First-principles data

TiNi<sub>2</sub>Rh (P4/mmm) was studied in r2SCAN, where its (ρλ)_max (worst transport axis) equals 16.9 ×10⁻¹⁶ Ω m² and its degree of spin polarization of the current equals -31 %.
Within r2SCAN+rVV10, C<sub>18</sub>H<sub>10</sub>N<sub>2</sub>O<sub>2</sub>S<sub>2</sub> (Cc) is found to have an effective mass m<sub>n</sub>* for electrons 3° away from the a axis of 3.7 m_e and an electron effective mass at 3° from the normal to the ab plane of 18 m_e.
Within r2SCAN+rVV10, C<sub>10</sub>H<sub>16</sub>Li<sub>4</sub>N<sub>2</sub>O<sub>10</sub> (P-1) is found to have a formation enthalpy of -0.86 eV atom⁻¹.
Within r2SCAN shifted to the HSE06 gap, BaBiIO6 (P312) is found to have a static refractive index n(0) of 1.94, a high-frequency dielectric constant of 3.77, a n(589 nm) of 1.99, a long-wavelength birefringence of 0.132, a birefringence (λ = 589 nm) of 0.148 and a V-number of 24.
Au<sub>6</sub>Ga<sub>2</sub>Sb (C2/m) was studied in r2SCAN, where its mean Bader charge on gold atoms equals -0.34 e, its mean Bader charge on gallium atoms equals 0.75 e and its mean Bader charge on antimony atoms equals 0.53 e.
LiCuF<sub>4</sub> (P2<sub>1</sub>/c) was studied in r2SCAN shifted to the HSE06 gap, where its n (λ = 589 nm, E at 9° to a) equals 1.78, its n<sub>b</sub>(589 nm) equals 1.93 and its refractive index (589 nm, nearly ⊥ ab plane) equals 2.13.
Mg<sub>2</sub>MnAu<sub>8</sub> (C2/m) was studied in r2SCAN, where its minimum Mg–Au interatomic distance equals 2.80 Å, its minimum Mn–Au interatomic distance equals 2.84 Å and its NN Au–Au separation equals 2.85 Å.
Sr<sub>2</sub>Mg(BO<sub>3</sub>)<sub>2</sub> (R-3m) was studied in r2SCAN, where its energy above the convex hull equals 14 meV per atom, its atomization energy per atom equals 6.20 eV atom⁻¹ and its density ρ equals 4.25 g cm⁻³.
Ca<sub>3</sub>IrAl<sub>3</sub>Si<sub>2</sub> (P-62m) was studied in r2SCAN, where its electronic density of states N(E<sub>F</sub>) with SO coupling equals 0.65 per eV per atom and its E<sub>coh</sub> (SOC) equals 4.25 eV atom⁻¹.
SrMgPt<sub>2</sub>Zn (I-4m2) was studied in r2SCAN, where its bare Drude plasma energy equals 4.86 eV, its minimum Drude plasma frequency over polarization directions equals 4.40 eV, its lowest bulk plasmon energy equals 6.69 eV, its solar-weighted absorptance of an optically thick sample equals 42 %, its fraction of daylight transmitted by a 10-nm-thick film equals 27 % and its bandwidth of hyperbolic dispersion equals 0.00 eV.
Within r2SCAN+rVV10, BaCuSb<sub>2</sub> (Cmcm) is found to have a Sb 5p orbital occupancy per atom of 4.0 and a centre of gravity of the occupied Sb 5p states with respect to the Fermi energy of -2.90 eV.
Within r2SCAN, ordered Hf<sub>0.8</sub>Ti<sub>0.2</sub>N (I4/m) is found to have a mean Bader charge on hafnium atoms of 2.08 e, a mean Bader charge on titanium atoms of 1.63 e and a mean Bader charge on nitrogen atoms of -1.99 e.
CsGa<sub>3</sub>S<sub>5</sub> (P2<sub>1</sub>/c) was studied in HSE06, where its theoretical minimum direct energy gap equals 4.01 eV and its bandgap calculated with spin–orbit coupling (SOC) equals 4.01 eV.
monoclinic Cs₂CeI₄Br₂ (#12) was studied in r2SCAN+rVV10, where its Cs 5p orbital occupancy per atom equals 6.0, its barycentre of the filled part of the Cs 5p band referenced to the valence band edge E<sub>v</sub> equals -7.27 eV, its Ce 5d orbital occupancy per atom equals 2.1, its Ce 4f orbital occupancy per atom equals 1.0, its barycentre of the filled part of the Ce 4f band referenced to the valence band edge E<sub>v</sub> equals -0.81 eV and its I 5p orbital occupancy per atom equals 5.3.
The Mössbauer signal from 121Sb nuclei in SnSb<sub>4</sub>Se<sub>7</sub> (P2<sub>1</sub>/m) was studied in r2SCAN+rVV10, where its site-averaged isomer shift δ<sub>IS</sub> (rel. to InSb) equals -5.74 mm/s.
Within r2SCAN, Ag<sub>6</sub>Se<sub>2</sub>ClF (R3) is found to have an electron effective mass in the ab plane of 0.47 m_e and an effective electron mass in the c direction of 0.31 m_e.
Within r2SCAN+rVV10, C<sub>12</sub>H<sub>24</sub>N<sub>6</sub>O<sub>6</sub>S<sub>4</sub> (P-1) is found to have a conduction-band effective mass 15° off the ac-plane normal of 1.7 m_e and an effective mass m<sub>n</sub>* for electrons 8° away from the a axis of 8.9 m_e.
ordered Hf<sub>1.5</sub>Zr<sub>0.5</sub>Si (Fmm2) was studied in r2SCAN, where its interband contribution to ε<sub>2</sub> at 0.5 eV equals 49, its interband contribution to ε<sub>2</sub> at 0.75 eV equals 30, its interband contribution to ε<sub>2</sub> at 1 eV equals 26, its interband contribution to ε<sub>2</sub> at 1.25 eV equals 23, its interband contribution to ε<sub>2</sub> at 1.5 eV equals 22 and its interband contribution to ε<sub>2</sub> at 2 eV equals 18.
YNi<sub>2</sub>Sn<sub>2</sub> (P4/nmm) was studied in r2SCAN, where its reflectivity at 450 nm equals 39 %, its reflectivity at 550 nm equals 43 %, its reflectivity at 633 nm equals 45 % and its reflectivity at 650 nm equals 48 %.
Within r2SCAN, U<sub>3</sub>TiGe<sub>5</sub> (P6<sub>3</sub>/mcm) is found to have a magnetic moment of 0.24 μB/atom.
Mg<sub>2</sub>AgIn (P4/mmm) was studied in r2SCAN, where its CIELAB lightness equals 93, its colour parameter a* equals -3, its CIELAB b* equals 2 and its chroma (C*<sub>ab</sub>) equals 4.
C<sub>10</sub>H<sub>12</sub>CdN<sub>4</sub>O<sub>4</sub> (P-1) was studied in HSE06, where its theoretical band gap equals 4.93 eV.
Within r2SCAN+rVV10, Pb3GaCl7 (C2/m) is found to have an average Bader volume of Ga of 28.7 Å³, an average Bader volume of Pb of 23.7 Å³ and an average Bader volume of Cl of 30.7 Å³.
Within r2SCAN, SrPd<sub>4</sub>Si<sub>12</sub> (Im-3) is found to have a bare Drude plasma energy of 3.96 eV, a lowest bulk plasmon energy of 16.98 eV, a solar-weighted absorptance of an optically thick sample of 36 %, a fraction of daylight transmitted by a 10-nm-thick film of 22 % and a mean interband ε″ (800–2500 nm) of 53.
C<sub>11</sub>H<sub>9</sub>Br<sub>3</sub>Cu<sub>2</sub>N<sub>2</sub>O<sub>2</sub> (P-1) was studied in r2SCAN+rVV10, where its saturation magnetic polarisation J<sub>s</sub> equals 0.066 T.
Within r2SCAN, ScVN<sub>2</sub> (P6<sub>3</sub>/mmc) is found to have a second-order elastic constant C<sub>11</sub> of 527 GPa, a second-order elastic constant C<sub>12</sub> of 151 GPa, a second-order elastic constant C<sub>13</sub> of 118 GPa, a second-order elastic constant C<sub>33</sub> of 628 GPa and a second-order elastic constant C<sub>44</sub> of 186 GPa.
AgMg(SeO<sub>3</sub>)<sub>2</sub> (C2/m) was studied in r2SCAN, where its electron mass parallel to the b-axis equals 1.3 m_e, its electron effective mass at 12° from the normal to the ab plane equals 23 m_e and its effective mass m<sub>n</sub>* for electrons 12° away from the a axis equals 35 m_e.
Within r2SCAN, CaIrZnGe (R3m) (remark: metallic, and in good metals electrons carry most of the heat) is found to have a B/G ratio of 2.34, a longitudinal elastic wave velocity (v<sub>l</sub>) of 4.09 km s⁻¹, a shear-wave speed c<sub>s</sub> of 2.14 km s⁻¹, a Debye velocity of 2.39 km s⁻¹, a Debye temperature θ<sub>D</sub> of 261 K and a minimum lattice contribution to the thermal conductivity of 0.63 W/m-K.
Within r2SCAN, ZrPdAl (Cmcm) is found to have a minimum Pd–Al interatomic distance of 2.63 Å and a minimum Zr–Pd interatomic distance of 2.84 Å.
Within r2SCAN, RbMnBeAs<sub>2</sub> (I-4m2) is found to have a mean atomic volume of 23.0 A^3/atom.
Within r2SCAN, Ce3Al4Si6 (P-3m1) is found to have a NN Si–Si separation of 2.41 Å, a minimum Al–Si interatomic distance of 2.50 Å and a minimum Ce–Si interatomic distance of 3.05 Å.
CsKAgBr<sub>4</sub> (Cmcm) was studied in r2SCAN+rVV10, where its formation enthalpy equals -1.29 eV atom⁻¹.